DFT results

r²SCAN run on InAlO3 (R3c, #161) finished: magnetic moment per atom = 0.00 μB per atom
r²SCAN+rVV10 run on BaYCuTe3 (Cmcm, #63) finished: magnetic moment per atom = 0.00 μB per atom
r²SCAN+rVV10 run on SiSeS (P2_1/c, #14) finished: magnetic moment per atom = 0.00 μB per atom
r²SCAN run on BaSiO3 (P2_12_12_1, #19) finished: magnetic moment per atom = 0.00 μB per atom
r²SCAN run on SnB4O7 (Pmn2_1, #31) finished: magnetic moment per atom = 0.00 μB per atom
r²SCAN run on hexagonal Ta2N (P-31m, #162) finished: magnetic moment per atom = 0.00 μB per atom
r²SCAN run on Al6C3N2 (R-3m) finished: magnetic moment per atom = 0.00 μB per atom
r²SCAN run on Ti2PdC (P63/mmc) finished: magnetic moment per atom = 0.00 μB per atom
r²SCAN run on Hf4Al3 (P6/mmm, #191) finished: magnetic moment per atom = 0.00 μB per atom
r²SCAN+rVV10 run on Cs2Na4Co2O5 (P4_2/mnm, #136) finished: magnetic moment per atom = 0.00 μB per atom
r²SCAN run on TiTaAlC (P63mc) finished: magnetic moment per atom = 0.00 μB per atom
optB86b-vdW run on PdSe4S2I2 (P-1) finished: magnetic moment per atom = 0.00 μB per atom